formula & symmetry & case & functional & result \\
\hline
PbGeSi$_4$N$_8$ & Pm & - & PBEsol & calculated minimum direct band gap 1.547 eV \\
Ga$_2$In$_3$AsSb$_4$ & R3m & under biaxial strain of -0.8% in the (0001) plane & MACE-MPA-0 (machine-learned potential) & strain energy per atom 1.229 meV/atom; average in-plane stress (tensile positive) -0.762 GPa \\
GaIn$_3$Te$_4$ & I422 & under biaxial strain of +0.75% in the (001) plane & PBEsol & volume per atom 29.8 Å³/atom \\
AlB$_3$N$_4$ & P3m1 & under biaxial strain of +1% in the (11$\bar{2}$0) plane & PET-MAD-S 1.6 (machine-learned potential) & volume per atom 7.1 Å³/atom \\